DFT results

NiAl (Pm-3m), (6 -1 1) face, unreconstructed, vicinal to Al-ended (100), second lowest-energy edge termination in PBEsol at midway chemical potentials, whose least coordinated atom is Al with 6 neighbours, stoichiometric by LDA on rescaled PBEsol geometries (remark: not checked against measurements) → workfunction 4.1 eV